Q: What does r²SCAN+rVV10 give for K3SbTe3 (P213)?
A: The E_f is -0.94 eV per atom.

Task: estimate the r2SCAN result for Ag3SF (R3).
Answer: E_f -0.55 eV per atom

Task: estimate the HSE06 result for CaSm2Mo4O16 (calcium samarium molybdenum oxide) (C2/c).
Answer: E_f -2.50 eV per atom

Task: estimate the r2SCAN result for rocksalt vanadium carbide (Fm-3m).
Answer: E_f -0.54 eV per atom
When it is measured, the formation enthalpy is -102 kJ/mol, or -0.529 eV/atom (NaCl type, 298 K).

Q: What does PBEsol give for Zr2AlC MAX phase (P6_3/mmc)?
A: The E_f is -0.71 eV per atom.

Q: What does HSE06+D3 give for Cu2ZnGeTe3Se (Cm)?
A: The E_f is -0.27 eV per atom.

Task: estimate the r2SCAN result for Mg2Al7 (C2/m).
Answer: E_f 0.02 eV per atom

Q: What does r2SCAN give for Tb4Ag4Ga2Al6H (P2) (non-spin-polarized)?
A: The E_f is -0.41 eV per atom.

Task: estimate the r2SCAN result for intermetallic Y2Zn16In (R3m).
Answer: E_f -0.27 eV per atom

Q: What does r2SCAN give for Sc6GeS4 (Cmcm)?
A: The E_f is -1.75 eV per atom.

Q: What does r²SCAN+rVV10 give for ZnHf(BO3)2 (R-3)?
A: The E_f is -2.80 eV per atom.

Q: What does r²SCAN+U give for Ba7La16Cu4Pt4VO40 (C2)?
A: The E_f is -2.91 eV per atom.